Q: What does DFT-PBEsol give for MnGa3 in P42/mnm?
A: The elastic stiffness c13 is 81.14 GPa, the elastic stiffness c33 is 152.3 GPa, the elastic stiffness c44 is 87.97 GPa, the highest spin magnetic moment among all atomic sites is 0.951 μ_B, the ν_VRH is 0.248 and the longitudinal acoustic velocity (polycrystalline average) is 5.401 km s⁻¹.

Q: What does BEEF-vdW give for TaZr₂SiC₄ (112̄0) in P3m1 (d_slab = 6.8 Å)?
A: The electron affinity χ is 3.56 eV.

Q: What does DFT-PBEsol give for Zr_Ti in TiRhCu₂ intermetallic in I4/mmm (1 of 9 replaced)?
A: The electronic DOS in a window of about ±0.4 eV centered on the Fermi energy is 0.403 states/eV per atom.

Task: estimate the DFT-PBEsol result for Se_Cl (6-fold site) in RbCl₂ (rubidium chloride) in I4/mmm (1 of 20 replaced).
Answer: net spin magnetization integrated over the cell 1 μ_B and highest spin magnetic moment among all atomic sites 0.394 μ_B

Task: estimate the v2-sregTM result for LaScZn₂ intermetallic in P4/mmm.
Answer: electronic DOS in a window of about ±0.2 eV centered on the Fermi energy 1.031 states/eV per atom and Fermi-surface average of v_F 2.687 10⁵ m/s

Task: estimate the DFT-r2SCAN result for MgZn₂Al₂ intermetallic in I4/mmm.
Answer: ΔE_f -0.02 eV per atom

Q: What does HISS give for a (100) slab of Cd₂HgTe₃ (cadmium mercury telluride) (film thickness ca. 14 Å, Miller–Bravais indices {11-20} in the hexagonal parent, S substitution at the outermost Te positions)?
A: The calculated minimum direct band gap is 1.919 eV.

Task: estimate the r²SCAN+SOC result for a neutral Pd vacancy (site 1 of 5) in ZrPd14Sn in P4/mmm (32-atom cell).
Answer: electronic DOS in a window of about ±0.4 eV centered on the Fermi energy 0.932 states/eV per atom

Q: What does DFT-r2SCAN give for Sr2ZnHg2Al in P-6m2?
A: The calculated VBM–CBM gap is 0.00 eV.

Q: What does vdW-DF2 give for Au_Ru in WRuNi₂ intermetallic in I4̄m2 (1 of 8 replaced) (remark: doubtful: it includes the strain energy of another functional's geometry)?
A: The ΔE_sub is 0.87 eV.

Q: What does DFT-HSE06 give for the (001) surface plane of Ti₄NiAl₇ intermetallic in Immm (d_slab = 18.0 Å)?
A: The electronic DOS in a window of about ±0.2 eV centered on the Fermi energy is 0.391 states/eV per atom.

Task: estimate the DFT-PBEsol result for the (001) surface plane of NbNi₄P₂ (niobium nickel phosphide) in P4₂/mnm (d_slab = 5.3 Å).
Answer: electronic DOS in a window of about ±0.2 eV centered on the Fermi energy 0.886 states/eV per atom

Task: estimate the BLYP result for Cu_Bi⁰ (8-fold site) in CuTi₂Bi₃ intermetallic in P4̄m2 (24 atoms/cell).
Answer: electronic DOS in a window of about ±0.4 eV centered on the Fermi energy 0.850 states/eV per atom

Q: What does DFT-HSE06 give for the (100) surface plane of NiAg₂Zn₅ intermetallic in I4/mmm (d_slab = 4.0 Å)?
A: The calculated VBM–CBM gap is 0.00 eV.

Q: What does DFT-r2SCAN give for AlGa₃P₂NAs in Pm?
A: The volume is 18.4 Å3/atom.

Q: What does DFT-HSE06 give for Vac_Pt⁰ in Hf₆PtBi intermetallic in Pm3̄ (32-atom supercell, referenced to the pure elements) (remark: doubtful: it includes the strain energy of another functional's geometry)?
A: The ΔE_f is 5.88 eV.